Calculated properties

| Compound | System | Theory | Remark | Result |
|---|---|---|---|---|
| bare Co(0001) | surface Co atom (bonded to H and 9 Co; level with the adsorbate-free surface's top heavy atom; one of 2 alike) beside reacted B2H6 (split into B2H5 (on Co) and H (on Co)), coverage 1.19 per nm² | r²SCAN+rVV10 | other products may be lower | interatomic distance between bonded Co and H atoms 1.71 angstrom; smallest bonded Co–Co distance 2.38 angstrom; largest bond length d(Co–Co) 2.48 angstrom |
| bare CoSi2(111), ending in a Si-Co-Si trilayer | surface Co atom (bonded to H and 7 Si; 0.6 Å below the adsorbate-free surface's top heavy atom) beside reacted H2S (split into SH (on Co and Si) and H (on Co)), coverage 0.91 per nm² | r²SCAN+rVV10 | other products may be lower | interatomic distance between bonded Co and H atoms 1.58 angstrom; Co-Si bond length (min) 2.23 angstrom; longest Co–Si bond 2.35 angstrom |